## clean (0001) surface of ruthenium, reaction WCl5 → WCl3* + Cl* + Cl* (in which further bonds part too), surface cell area 1.01 nm²
RPBE//r²SCAN+rVV10 results
remark: not checked against measurements; other bonds change too
reaction energy to the adsorbed products, relative to the separated reactants: -3.06 eV

## the reaction MoO2F2* → MoO2F* + F* on Mo(110)
r²SCAN+rVV10//rev-vdW-DF2 results
remark: this method puts whole depositions too far uphill
ΔE_rxn (species adsorbed separately): -0.36 eV